Relaxed structures from a DFT study of a Ga vacancy near the interface of HfO2 on GaN(0001)

They can include metastable forms and reference structures, such as a clean host or a free molecule. Learned potentials proposed many of the starting structures, and made any amorphous part.

A periodic cell (Ga74H4Hf36N75O73, charge -3), relaxed in r2SCAN:
262
Lattice="11.4785 0 0 -0.4415 11.47 0 0.3635 -0.1144 23.3649" pbc="T T T"
N 6.713 0.452 0.068
N 8.915 2.611 0.102
N 5.809 3.452 0.092
N 2.707 3.966 0.104
N 10.3 7.878 0.087
N 1.001 10.349 0.101
N 0.586 1.755 0.227
N 4.926 6.46 0.219
N 1.922 7.233 0.219
N 7.047 8.684 0.226
N 8.075 5.673 0.278
N 4.207 9.413 0.254
N 9.359 10.968 0.323
N 3.686 1.029 0.377
Ga 10.021 6.037 0.714
Ga 0.608 8.473 0.709
Ga 8.875 9.089 0.722
Ga 8.478 0.872 0.761
Ga 10.669 3.007 0.846
Ga 7.57 3.832 0.783
Ga 4.361 4.634 0.756
Ga 2.815 10.649 0.752
Ga 5.414 1.695 0.856
Ga 5.884 10.131 0.855
Ga 0.134 0.027 0.957
Ga 2.326 2.3 0.985
Ga 6.702 6.896 0.957
Ga 3.562 7.663 0.988
N 9.851 6.11 2.711
N 0.546 8.458 2.729
N 8.93 9.167 2.728
N 8.5 0.795 2.75
N 5.416 1.581 2.804
N 10.697 3.064 2.803
N 7.612 3.851 2.768
N 4.499 4.617 2.764
N 5.869 10.017 2.817
N 2.764 10.712 2.767
N 0.101 0.012 2.867
N 2.315 2.3 2.898
N 6.727 6.892 2.87
N 3.637 7.679 2.9
N 1.419 5.367 2.976
Ga 10.276 7.903 3.349
Ga 6.749 0.316 3.43
Ga 3.65 1.016 3.422
Ga 8.934 2.572 3.41
Ga 5.834 3.378 3.403
Ga 2.724 4.138 3.417
Ga 11.178 4.859 3.404
Ga 8.099 5.622 3.402
Ga 4.941 6.372 3.446
Ga 1.825 7.125 3.385
Ga 7.177 8.702 3.411
Ga 4.095 9.47 3.424
Ga 1.008 10.191 3.42
Ga 9.351 10.949 3.395
Ga 0.532 1.811 3.462
N 10.247 7.904 5.348
N 6.739 0.269 5.38
N 3.643 1.013 5.38
N 0.526 1.796 5.413
N 8.933 2.547 5.383
N 5.851 3.334 5.368
N 2.766 4.078 5.419
N 11.103 4.841 5.414
N 8.057 5.622 5.376
N 4.957 6.383 5.404
N 1.854 7.174 5.407
N 7.169 8.68 5.38
N 4.088 9.447 5.388
N 0.981 10.202 5.389
N 9.36 10.953 5.365
Ga 11.566 0.003 5.998
Ga 8.498 0.763 6.015
Ga 5.41 1.541 5.98
Ga 2.312 2.298 5.987
Ga 10.689 3.076 6.043
Ga 7.617 3.835 5.995
Ga 4.519 4.597 6.006
Ga 1.413 5.365 5.958
Ga 9.817 6.129 6.022
Ga 6.724 6.895 6.009
Ga 3.617 7.66 6.002
Ga 0.524 8.413 6.014
Ga 8.934 9.172 6.016
Ga 5.848 9.951 6.009
Ga 2.752 10.702 6.004
N 5.415 1.511 7.924
N 2.304 2.278 7.94
N 11.557 0.003 7.96
N 8.493 0.74 7.974
N 10.694 3.062 8.024
N 7.619 3.818 7.956
N 4.53 4.589 7.955
N 1.406 5.348 7.971
N 9.8 6.122 7.996
N 6.714 6.891 7.982
N 3.615 7.645 7.974
N 0.502 8.403 7.985
N 8.921 9.174 7.986
N 5.835 9.931 7.964
N 2.742 10.691 7.954
Ga 3.646 1.015 8.54
Ga 5.843 3.291 8.546
Ga 2.754 4.067 8.533
Ga 6.72 0.234 8.602
Ga 0.556 1.769 8.604
Ga 8.918 2.519 8.596
Ga 11.127 4.865 8.642
Ga 8.034 5.608 8.606
Ga 4.938 6.374 8.6
Ga 1.844 7.132 8.59
Ga 7.156 8.679 8.644
Ga 4.072 9.424 8.6
Ga 0.962 10.197 8.565
Ga 9.375 10.945 8.649
Ga 10.218 7.896 8.661
N 6.719 0.211 10.548
N 3.665 1.01 10.459
N 5.845 3.259 10.471
N 2.791 4.038 10.473
N 0.952 10.198 10.498
N 0.58 1.774 10.577
N 8.91 2.482 10.56
N 8.002 5.588 10.559
N 4.902 6.365 10.565
N 1.817 7.12 10.576
N 10.198 7.881 10.625
N 7.137 8.688 10.6
N 4.051 9.422 10.553
N 9.388 10.941 10.615
N 11.123 4.865 10.668
Ga 2.392 2.271 11.124
Ga 10.683 3.036 11.095
Ga 7.576 3.779 11.089
Ga 4.55 4.535 11.121
Ga 1.498 5.28 11.132
Ga 0.489 8.444 11.119
Ga 2.725 10.722 11.083
Ga 11.596 -0.017 11.248
Ga 8.456 0.677 11.211
Ga 5.41 1.5 11.178
Ga 6.688 6.901 11.157
Ga 3.579 7.66 11.189
Ga 9.719 6.121 11.341
Ga 5.786 9.948 11.287
Ga 8.897 9.167 11.364
O 10.579 2.799 12.935
O 7.558 3.656 12.95
O 4.854 4.221 12.932
O 2.117 5.256 12.923
H 8.877 9.241 12.912
O 2.506 11.007 12.858
O 5.347 1.282 12.972
O 2.525 2.362 13.001
O 6.436 6.892 12.987
O 0.629 8.589 12.988
O 0.334 0.071 13.105
O 8.292 0.592 13.121
O 9.258 6.203 13.123
O 3.386 7.856 13.062
O 5.629 9.924 13.136
Hf 1.536 6.999 13.896
Hf 0.689 1.928 13.97
Hf 8.819 2.418 14.003
Hf 6.499 5.096 14.089
Hf 3.899 0.82 14.183
Hf 5.121 8.018 14.185
Hf 3.406 4.315 14.343
Hf 1.22 10.167 14.321
O 4.748 6.028 14.609
O 11.468 5.93 14.675
Hf 6.833 11.061 14.681
O 6.784 8.955 14.979
O 1.864 0.793 15.123
O 1.548 3.425 15.108
Hf 9.479 6.109 15.066
O 8.952 4.061 15.152
O 3.051 10.424 15.155
O 10.45 1.75 15.308
O 2.458 5.861 15.41
O 5.505 0.381 15.547
O 7.697 1.638 15.537
O 3.963 2.532 15.474
O 1.482 8.25 15.455
O 7.471 6.3 15.591
O 6.021 4.077 15.744
O 11.286 10.093 15.736
O 8.497 10.64 15.843
O 4.269 8.351 16.078
O 9.671 7.848 16.292
Hf 0.761 4.868 16.357
Hf 10.668 0.103 16.625
Hf 5.933 2.202 16.745
Hf 7.788 8.78 16.664
O 10.161 5.139 16.894
Hf 4.126 10.355 16.867
Hf 2.386 2.16 17.038
Hf 2.956 7.111 16.98
Hf 9.389 3.13 17.07
O 6.18 10.192 17.082
Hf 0.024 8.578 17.195
O 0.153 3.212 17.304
O 4.614 5.801 17.299
Hf 6.611 5.44 17.387
O 0.759 6.594 17.439
O 0.84 0.874 17.5
O 2.389 4.389 17.508
O 7.515 3.465 17.587
O 3.593 0.532 17.66
O 2.042 8.933 17.849
O 6.712 7.512 17.875
O 9.772 1.35 18.026
O 4.413 2.896 18.143
O 10.475 10.127 18.126
O 6.143 0.967 18.361
O 8.428 5.99 18.71
O 8.064 9.537 18.663
Hf 10.358 5.805 18.832
O 4.401 9.716 18.823
Hf 3.831 4.822 18.921
O 3.088 6.792 19.001
Hf 11.552 2.127 19.089
O 2.144 2.326 19.102
O 10.746 7.765 19.102
Hf 6.264 10.603 19.144
O 10.108 3.756 19.235
O 5.933 4.866 19.234
Hf 4.085 1.34 19.654
Hf 7.643 7.622 19.737
Hf 2.836 8.815 19.747
Hf 9.577 10.402 19.918
O 11.404 0.426 20.197
O 8.291 0.111 20.436
O 2.345 10.68 20.361
O 6.329 8.986 20.53
O 5.573 0.106 20.697
O 5.395 2.559 20.741
O 1.652 4.882 20.831
O 10.136 5.846 20.933
O 1.376 7.751 20.921
O 9.008 8.601 20.873
O 4.194 5.071 21.024
O 11.385 2.688 21.105
O 7.903 3.293 21.16
Hf 6.104 4.447 21.194
O 6.862 6.476 21.24
O 3.968 7.891 21.194
Hf 10.872 7.811 21.296
O 11.086 9.82 21.276
Hf 6.987 1.315 21.442
O 2.685 1.602 21.373
Hf 9.883 3.847 21.534
Hf 1.439 -0.073 21.55
Hf 2.682 6.378 21.745
Hf 1.638 3.372 22.098
Hf 5.708 8.062 22.175
H 3.941 1.067 22.734
H 8.316 5.783 22.651
H 9.822 10.843 22.675
N 11.252 4.472 23.156

A periodic cell (Ga74H4Hf36N75O73, charge -2, net moment 1 μB), relaxed in r2SCAN:
262
Lattice="11.4785 0 0 -0.4415 11.47 0 0.3635 -0.1144 23.3649" pbc="T T T"
N 6.707 0.445 0.075
N 8.905 2.601 0.093
N 5.79 3.436 0.104
N 10.303 7.869 0.083
N 1.002 10.338 0.093
N 0.573 1.726 0.217
N 2.694 3.975 0.218
N 4.946 6.449 0.214
N 1.931 7.212 0.168
N 7.047 8.676 0.221
N 4.209 9.402 0.25
N 8.084 5.657 0.267
N 9.352 10.955 0.322
N 3.683 1.023 0.37
Ga 10.029 6.028 0.705
Ga 0.616 8.455 0.693
Ga 8.874 9.079 0.723
Ga 8.475 0.86 0.766
Ga 10.659 2.983 0.839
Ga 7.567 3.821 0.785
Ga 4.424 4.654 0.806
Ga 2.814 10.631 0.75
Ga 5.413 1.676 0.875
Ga 5.884 10.117 0.86
Ga 2.293 2.223 0.999
Ga 6.716 6.894 0.955
Ga 3.567 7.648 0.965
Ga -0.319 11.464 0.962
N 9.862 6.09 2.7
N 0.557 8.432 2.713
N 8.934 9.15 2.725
N 8.501 0.779 2.751
N 5.415 1.566 2.815
N 10.7 3.041 2.795
N 7.615 3.836 2.765
N 4.509 4.604 2.782
N 5.872 10 2.817
N 2.766 10.695 2.761
N 0.102 -0.012 2.868
N 2.313 2.272 2.902
N 1.44 5.328 2.918
N 6.736 6.878 2.866
N 3.64 7.658 2.88
Ga 10.283 7.887 3.343
Ga 6.752 0.297 3.437
Ga 3.654 0.991 3.436
Ga 8.936 2.556 3.413
Ga 5.846 3.359 3.418
Ga 2.738 4.105 3.433
Ga 11.187 4.835 3.391
Ga 8.107 5.607 3.402
Ga 1.835 7.099 3.373
Ga 7.183 8.688 3.416
Ga 4.096 9.45 3.42
Ga 1.012 10.167 3.419
Ga 9.351 10.931 3.4
Ga 0.527 1.786 3.471
Ga 4.952 6.367 3.454
N 10.251 7.891 5.34
N 6.74 0.255 5.383
N 3.645 0.998 5.385
N 0.528 1.78 5.415
N 8.937 2.536 5.383
N 5.853 3.321 5.374
N 2.767 4.064 5.418
N 11.118 4.828 5.396
N 8.063 5.609 5.372
N 4.96 6.372 5.404
N 1.855 7.146 5.388
N 7.172 8.666 5.379
N 4.088 9.43 5.383
N 0.984 10.183 5.384
N 9.362 10.94 5.365
Ga 11.568 -0.016 6.002
Ga 8.501 0.75 6.019
Ga 5.413 1.526 5.987
Ga 2.313 2.281 5.996
Ga 10.693 3.065 6.043
Ga 7.622 3.824 6
Ga 4.522 4.586 6.012
Ga 1.417 5.349 5.98
Ga 9.824 6.116 6.017
Ga 6.73 6.883 6.012
Ga 3.617 7.645 6.002
Ga 0.528 8.394 6.009
Ga 8.937 9.158 6.017
Ga 5.848 9.936 6.011
Ga 2.754 10.685 6.008
N 5.415 1.503 7.927
N 2.305 2.271 7.944
N 11.56 -0.007 7.96
N 8.494 0.731 7.975
N 10.696 3.056 8.022
N 7.619 3.81 7.958
N 4.527 4.581 7.957
N 1.407 5.339 7.977
N 9.804 6.112 7.99
N 6.714 6.882 7.981
N 3.612 7.635 7.972
N 0.506 8.391 7.98
N 8.924 9.164 7.985
N 5.835 9.921 7.964
N 2.742 10.681 7.956
Ga 3.646 1.006 8.545
Ga 5.841 3.283 8.549
Ga 2.755 4.058 8.544
Ga 6.72 0.225 8.601
Ga 0.556 1.76 8.607
Ga 8.919 2.511 8.596
Ga 11.126 4.857 8.648
Ga 8.035 5.602 8.605
Ga 4.938 6.366 8.603
Ga 1.844 7.125 8.599
Ga 7.158 8.67 8.645
Ga 4.072 9.415 8.602
Ga 0.963 10.186 8.568
Ga 9.377 10.935 8.649
Ga 10.221 7.888 8.66
N 6.717 0.206 10.545
N 3.663 1.007 10.464
N 5.84 3.256 10.473
N 2.787 4.037 10.484
N 0.95 10.193 10.502
N 0.579 1.769 10.58
N 8.909 2.481 10.562
N 8 5.588 10.558
N 4.9 6.361 10.569
N 1.815 7.116 10.584
N 10.199 7.878 10.624
N 7.136 8.683 10.6
N 4.049 9.417 10.555
N 9.389 10.937 10.616
N 11.121 4.862 10.67
Ga 2.389 2.267 11.13
Ga 10.683 3.033 11.093
Ga 7.571 3.78 11.081
Ga 4.547 4.532 11.127
Ga 1.493 5.279 11.143
Ga 0.487 8.441 11.128
Ga 2.724 10.717 11.085
Ga 8.455 0.673 11.201
Ga 5.41 1.496 11.175
Ga 6.685 6.899 11.161
Ga 3.576 7.656 11.194
Ga 11.595 -0.021 11.253
Ga 9.716 6.12 11.339
Ga 5.785 9.944 11.283
Ga 8.895 9.163 11.364
O 10.581 2.808 12.937
O 7.541 3.666 12.943
O 4.842 4.228 12.944
O 2.101 5.26 12.942
H 8.871 9.243 12.913
O 2.5 11.015 12.859
O 5.353 1.284 12.973
O 2.519 2.369 13.01
O 6.42 6.898 12.994
O 0.625 8.595 13
O 0.33 0.077 13.114
O 8.288 0.602 13.115
O 9.248 6.215 13.119
O 3.375 7.861 13.07
O 5.63 9.93 13.133
Hf 1.528 7.008 13.912
Hf 0.687 1.933 13.975
Hf 8.812 2.432 13.976
Hf 6.486 5.103 14.092
Hf 3.899 0.827 14.176
Hf 5.104 8.021 14.193
Hf 1.219 10.177 14.328
Hf 3.394 4.327 14.355
O 4.732 6.037 14.619
O 11.452 5.943 14.69
Hf 6.829 11.068 14.658
O 6.759 8.972 14.988
O 1.867 0.793 15.125
O 1.539 3.421 15.14
O 8.928 4.079 15.126
Hf 9.457 6.128 15.061
O 3.063 10.427 15.15
O 10.434 1.771 15.312
O 2.441 5.871 15.437
O 5.518 0.394 15.543
O 7.709 1.674 15.549
O 3.966 2.536 15.476
O 1.472 8.256 15.479
O 7.451 6.316 15.601
O 11.279 10.103 15.742
O 6.004 4.095 15.755
O 8.487 10.65 15.83
O 4.257 8.36 16.104
O 9.654 7.868 16.288
Hf 0.732 4.882 16.364
Hf 10.648 0.11 16.617
Hf 5.929 2.222 16.735
Hf 7.773 8.793 16.664
O 10.107 5.152 16.894
Hf 4.144 10.378 16.857
Hf 2.392 2.162 17.034
Hf 9.357 3.121 17.014
Hf 2.939 7.129 17.005
O 6.19 10.209 17.103
Hf -0.007 8.587 17.198
O 11.557 3.258 17.325
O 4.588 5.813 17.316
Hf 6.597 5.455 17.4
O 0.816 0.919 17.479
O 2.358 4.383 17.524
O 0.716 6.593 17.476
O 3.574 0.535 17.645
O 7.499 3.476 17.595
O 6.719 7.525 17.892
O 2.004 8.936 17.879
O 9.753 1.361 18.023
O 4.398 2.904 18.139
O 10.485 10.153 18.133
O 6.081 0.97 18.373
O 8.399 5.964 18.733
O 8.078 9.553 18.669
Hf 10.338 5.794 18.832
O 4.391 9.748 18.822
Hf 3.795 4.821 18.922
O 3.071 6.801 19.039
Hf 11.534 2.142 19.073
O 2.131 2.316 19.111
O 10.639 7.773 19.107
O 5.891 4.876 19.247
Hf 6.269 10.612 19.155
O 10.101 3.771 19.312
Hf 4.111 1.338 19.629
Hf 7.69 7.64 19.733
Hf 2.822 8.888 19.747
Hf 9.577 10.432 19.922
O 11.403 0.455 20.202
O 8.286 0.14 20.432
O 2.365 10.769 20.372
O 6.338 8.99 20.516
O 5.579 0.112 20.713
O 5.4 2.565 20.744
O 1.61 4.905 20.794
O 1.347 7.808 20.886
O 8.994 8.664 20.922
O 10.11 5.872 20.958
O 11.383 2.689 21.126
O 4.141 5.027 21.067
O 7.885 3.323 21.179
Hf 6.088 4.466 21.186
O 6.86 6.49 21.223
O 3.967 7.937 21.18
Hf 10.844 7.841 21.293
O 11.1 9.853 21.274
O 2.679 1.698 21.424
Hf 6.983 1.326 21.456
Hf 9.855 3.871 21.52
Hf 1.428 -0.028 21.567
Hf 2.661 6.438 21.661
Hf 1.571 3.394 22.029
Hf 5.722 8.066 22.155
H 8.314 5.776 22.642
H 3.957 1.056 22.726
H 9.816 10.826 22.674
N 11.288 4.456 23.16

A periodic cell (Ga74H4Hf36N75O73, charge -2, net moment 1 μB), relaxed in r2SCAN:
262
Lattice="11.4785 0 0 -0.4415 11.47 0 0.3635 -0.1144 23.3649" pbc="T T T"
N 6.723 0.477 0.064
N 8.932 2.659 0.063
N 5.783 3.472 0.071
N 10.252 7.919 0.102
N 0.981 10.335 0.117
N 0.604 1.728 0.152
N 4.842 6.462 0.192
N 7.005 8.688 0.221
N 4.174 9.426 0.208
N 7.974 5.717 0.316
N 1.862 7.253 0.286
N 9.34 10.995 0.31
N 3.667 1.041 0.368
Ga 4.311 4.629 0.739
Ga 8.828 9.13 0.718
Ga 8.486 0.907 0.777
Ga 5.391 1.711 0.836
Ga 10.753 2.977 0.79
Ga 7.549 3.858 0.778
Ga 9.832 6.181 0.832
Ga 0.554 8.493 0.757
Ga 5.852 10.143 0.839
Ga 2.792 10.666 0.763
Ga 0.126 0.039 0.945
Ga 2.272 2.341 0.909
Ga 6.612 6.918 0.978
Ga 3.522 7.701 0.995
N 8.476 0.821 2.745
N 4.453 4.628 2.739
N 8.887 9.195 2.727
N 5.39 1.599 2.784
N 2.285 2.325 2.844
N 10.684 3.076 2.761
N 7.582 3.868 2.758
N 9.787 6.155 2.778
N 0.497 8.478 2.758
N 5.831 10.038 2.8
N 2.734 10.726 2.764
N 0.073 0.03 2.857
N 6.668 6.913 2.881
N 3.6 7.703 2.901
N 1.38 5.384 2.951
Ga 6.719 0.335 3.42
Ga 3.616 1.043 3.396
Ga 0.514 1.829 3.449
Ga 8.92 2.599 3.397
Ga 5.798 3.391 3.391
Ga 2.679 4.149 3.41
Ga 11.141 4.875 3.392
Ga 8.034 5.639 3.43
Ga 1.784 7.139 3.387
Ga 10.229 7.947 3.395
Ga 7.135 8.725 3.416
Ga 4.064 9.491 3.434
Ga 0.977 10.213 3.429
Ga 9.325 10.972 3.396
Ga 4.887 6.384 3.452
N 6.71 0.282 5.37
N 3.612 1.029 5.359
N 0.5 1.809 5.401
N 8.908 2.564 5.371
N 5.818 3.347 5.356
N 2.732 4.09 5.408
N 11.071 4.853 5.403
N 8.015 5.634 5.389
N 4.918 6.393 5.404
N 1.82 7.184 5.406
N 10.212 7.925 5.373
N 7.136 8.694 5.381
N 4.059 9.46 5.391
N 0.952 10.217 5.392
N 9.331 10.968 5.363
Ga 11.537 0.018 5.999
Ga 8.469 0.779 6.01
Ga 5.378 1.552 5.97
Ga 2.284 2.308 5.983
Ga 10.663 3.088 6.038
Ga 7.585 3.842 5.994
Ga 4.485 4.605 6.004
Ga 1.38 5.376 5.96
Ga 9.784 6.14 6.023
Ga 6.685 6.91 6.015
Ga 3.582 7.673 6.006
Ga 0.496 8.428 6.022
Ga 8.897 9.192 6.028
Ga 5.818 9.967 6.013
Ga 2.724 10.72 6.002
N 5.388 1.516 7.916
N 2.279 2.282 7.936
N 11.531 0.01 7.96
N 8.466 0.746 7.97
N 10.669 3.066 8.021
N 7.592 3.82 7.954
N 4.502 4.593 7.951
N 1.379 5.353 7.971
N 9.773 6.127 7.995
N 6.684 6.9 7.985
N 3.586 7.652 7.978
N 0.477 8.41 7.992
N 8.892 9.183 7.994
N 5.808 9.94 7.966
N 2.717 10.698 7.953
Ga 3.621 1.02 8.54
Ga 5.814 3.294 8.542
Ga 2.728 4.069 8.529
Ga 6.694 0.241 8.603
Ga 0.532 1.774 8.604
Ga 8.893 2.522 8.595
Ga 11.098 4.869 8.64
Ga 8.005 5.612 8.599
Ga 4.909 6.378 8.6
Ga 1.817 7.138 8.593
Ga 7.127 8.687 8.65
Ga 4.046 9.432 8.603
Ga 0.938 10.205 8.566
Ga 10.19 7.902 8.659
Ga 9.348 10.954 8.651
N 3.645 1.007 10.462
N 5.82 3.258 10.467
N 2.77 4.034 10.469
N 0.933 10.2 10.501
N 6.696 0.21 10.553
N 0.56 1.771 10.582
N 8.889 2.478 10.564
N 7.979 5.585 10.553
N 4.88 6.363 10.567
N 1.795 7.12 10.584
N 10.175 7.88 10.625
N 7.113 8.689 10.606
N 4.031 9.424 10.559
N 9.367 10.941 10.619
N 11.099 4.861 10.667
Ga 2.373 2.268 11.123
Ga 10.663 3.032 11.092
Ga 7.552 3.777 11.079
Ga 4.527 4.534 11.118
Ga 1.474 5.275 11.121
Ga 6.668 6.898 11.149
Ga 0.464 8.447 11.116
Ga 2.704 10.722 11.088
Ga 8.433 0.671 11.213
Ga 5.388 1.502 11.178
Ga 3.561 7.66 11.189
Ga 11.575 -0.022 11.251
Ga 9.695 6.119 11.332
Ga 5.764 9.949 11.298
Ga 8.875 9.165 11.367
O 10.565 2.774 12.938
O 7.533 3.634 12.943
O 4.835 4.208 12.932
O 2.103 5.24 12.91
H 8.862 9.239 12.915
O 2.506 10.989 12.875
O 5.333 1.281 12.975
O 2.52 2.335 13.005
O 6.43 6.878 12.985
O 0.614 8.595 12.986
O 0.33 0.044 13.114
O 8.28 0.57 13.139
O 9.225 6.191 13.114
O 3.386 7.848 13.068
O 5.622 9.909 13.155
Hf 1.527 6.993 13.859
Hf 0.685 1.9 13.964
Hf 8.81 2.41 13.971
Hf 6.475 5.082 14.082
Hf 3.902 0.804 14.187
Hf 5.14 8.016 14.172
Hf 3.378 4.299 14.335
Hf 1.221 10.149 14.327
O 11.445 5.923 14.649
O 4.736 6.012 14.608
Hf 6.876 11.026 14.723
O 6.837 8.933 14.969
O 1.514 3.412 15.074
O 8.938 4.048 15.123
Hf 9.46 6.098 15.051
O 1.835 0.792 15.171
O 3.041 10.429 15.193
O 10.453 1.752 15.339
O 2.43 5.862 15.366
O 1.485 8.229 15.441
O 3.951 2.501 15.477
O 5.529 0.365 15.559
O 7.745 1.63 15.572
O 7.458 6.295 15.609
O 6.041 4.039 15.739
O 11.317 10.081 15.772
O 8.548 10.627 15.898
O 4.304 8.352 16.072
Hf 0.729 4.853 16.302
O 9.697 7.826 16.299
Hf 10.732 0.106 16.661
Hf 5.979 2.186 16.71
Hf 7.815 8.727 16.673
O 10.118 5.117 16.88
Hf 2.995 7.072 16.925
Hf 4.141 10.33 16.884
Hf 9.39 3.08 17.009
Hf 2.43 2.176 17.067
O 6.212 10.148 17.073
Hf 0.058 8.544 17.197
O 2.459 4.319 17.317
O 4.652 5.778 17.252
O 11.596 3.259 17.351
Hf 6.637 5.422 17.401
O 0.75 6.535 17.432
O 0.894 0.943 17.631
O 7.524 3.436 17.606
O 3.551 0.493 17.726
O 2.09 8.856 17.832
O 6.74 7.485 17.919
O 9.794 1.343 18.037
O 4.43 2.8 18.113
O 10.564 10.123 18.155
O 6.139 0.883 18.35
O 8.441 5.938 18.701
O 8.131 9.483 18.667
Hf 3.809 4.712 18.814
Hf 10.384 5.765 18.813
O 4.423 9.7 18.838
O 3.045 6.657 18.938
O 10.773 7.718 19.116
Hf 6.335 10.507 19.131
Hf 11.551 2.167 19.151
O 2.098 2.731 19.283
O 10.112 3.737 19.324
O 5.867 4.859 19.257
Hf 4.315 1.153 19.608
Hf 2.869 8.658 19.737
Hf 7.701 7.547 19.782
Hf 9.635 10.368 19.925
O 11.404 0.459 20.277
O 8.357 0.078 20.42
O 2.325 10.46 20.376
O 6.356 8.923 20.514
O 5.686 0.016 20.709
O 5.52 2.458 20.702
O 3.903 4.622 20.931
O 10.033 5.861 20.931
O 9.04 8.578 20.898
O 1.426 7.744 20.98
O 1.319 5.078 21.093
O 4.011 7.67 21.143
O 2.908 1.362 21.224
O 11.555 2.792 21.182
O 7.901 3.336 21.164
Hf 6.071 4.363 21.189
O 6.819 6.407 21.244
Hf 10.909 7.752 21.308
O 11.125 9.767 21.252
Hf 7.088 1.274 21.442
Hf 9.913 3.864 21.492
Hf 1.037 11.277 21.542
Hf 2.097 3.278 21.559
Hf 2.646 6.302 21.886
Hf 5.685 8.042 22.164
H 3.954 1.023 22.715
H 8.257 5.804 22.68
H 9.791 10.895 22.661
N 3.035 3.845 23.334
N 10.951 4.567 23.31
